Simulation summary

r2SCAN meta-GGA gives AlGaSr₂ (R3m) a formation energy per atom of -0.4 eV atom⁻¹.
r2SCAN meta-GGA gives AlCsGeO₄ (Pna2₁) a formation energy per atom of -2.5 eV atom⁻¹.
r2SCAN meta-GGA predicts that TaTlF₆ (Pa-3) has a formation energy per atom of -3.2 eV atom⁻¹.
r2SCAN meta-GGA predicts that AlTaHf₂C₂ (P6₃/mmc) has a formation energy per atom of -0.8 eV atom⁻¹.
r2SCAN meta-GGA predicts that Ni13Pd4Zn2In5N4 (P4/mmm) has a formation energy per atom of -0.2 eV atom⁻¹.
r2SCAN meta-GGA gives Tm₃B₅O₁₂ (Pmna) a formation energy per atom of -3.2 eV atom⁻¹.
r2SCAN meta-GGA predicts that NiSc₂Sb₂ (P-4m2) has a formation energy per atom of -1.0 eV atom⁻¹.
HSE06+D3 predicts that chalcopyrite MgSiAs₂ has a formation energy per atom of -0.4 eV atom⁻¹.
r2SCAN meta-GGA gives NbRbTe₂ (P6₃/mmc) a formation energy per atom of -0.8 eV atom⁻¹.
r²SCAN+U+rVV10 predicts that WTeO₆ (Pn-3) has a formation energy per atom of -1.6 eV atom⁻¹.
r²SCAN+rVV10 predicts that AuYTe₂ (Cm) has a formation energy per atom of -1.0 eV atom⁻¹.
r2SCAN meta-GGA gives Pb₂Zr (I4/mcm) a formation energy per atom of -0.2 eV atom⁻¹.
r²SCAN+rVV10 predicts that Sn₂Mg₃B₄ (P-3m1) has a formation energy per atom of -0.1 eV atom⁻¹.
r²SCAN+rVV10 predicts that Zn₃HgS₄ (P6₃mc) has a formation energy per atom of -0.8 eV atom⁻¹.
r2SCAN meta-GGA gives Nb₂AgSe₄ (Cmcm) a formation energy per atom of -0.8 eV atom⁻¹.
r2SCAN meta-GGA predicts that Fe3Rh (P4/nmm) has a formation energy per atom of -0.1 eV atom⁻¹.
r2SCAN meta-GGA predicts that GdNaBr₄ (P2/c) has a formation energy per atom of -2.0 eV atom⁻¹.
r²SCAN+rVV10 predicts that Ni₄Li₂GeSi (Pmmn) has a formation energy per atom of -0.4 eV atom⁻¹.
r2SCAN meta-GGA predicts that GdBiV₅O₁₈As (C2) has a formation energy per atom of -2.4 eV atom⁻¹.
r²SCAN+rVV10 gives InNaSe₂ (I4₁/amd) a formation energy per atom of -1.0 eV atom⁻¹.
r²SCAN+rVV10 gives K8Mg7InOF23 (P4mm) a formation energy per atom of -3.5 eV atom⁻¹.
r2SCAN meta-GGA gives Ga₅OsRu₂Co₄ (P4/mmm) a formation energy per atom of -0.1 eV atom⁻¹.
r²SCAN+rVV10 predicts that Cd₃Bi₂OF₁₀ (C2) has a formation energy per atom of -2.4 eV atom⁻¹.
r2SCAN meta-GGA predicts that YB3C3 (Cmme) has a formation energy per atom of -0.3 eV atom⁻¹.
r²SCAN+D4 predicts that Si₅S₂ (P-4m2) has a formation energy per atom of -0.2 eV atom⁻¹.
r2SCAN meta-GGA predicts that CsSc4RuS4 (R-3m) has a formation energy per atom of -1.6 eV atom⁻¹.
r2SCAN meta-GGA gives Hf₅InB₈Bi (P3m1) a formation energy per atom of -0.9 eV atom⁻¹.
r2SCAN meta-GGA predicts that Ti4V2Ga2Ge4C3 (Cmc21) has a formation energy per atom of -0.6 eV atom⁻¹.
r²SCAN+rVV10 predicts that Ni₃Ce₃Sb₄ (I-43d) has a formation energy per atom of -0.9 eV atom⁻¹.
r2SCAN meta-GGA gives La₃AsS₂ (I4/mmm) a formation energy per atom of -2.2 eV atom⁻¹.
r2SCAN meta-GGA gives Zr₆In₃N₄ (P6₃/mmc) a formation energy per atom of -1.3 eV atom⁻¹.
HSE06 hybrid DFT gives VGaSiO₅ (Pnma) a formation energy per atom of -2.6 eV atom⁻¹.